{"formula": "NbOICl2", "sg": "C2", "xc": "r2SCAN+rVV10", "effective electron mass at 20° to the ab-plane normal [m_0]": 4.0, "m_e* along b [m_0]": 9.4, "effective electron mass at 20° to the a direction [m_0]": 13}
{"formula": "SrNiPtGe2", "sg": "I-4m2, No. 119", "xc": "r²SCAN", "reflectance dip wavelength [nm]": 600, "reflectivity at the dip [%]": 36}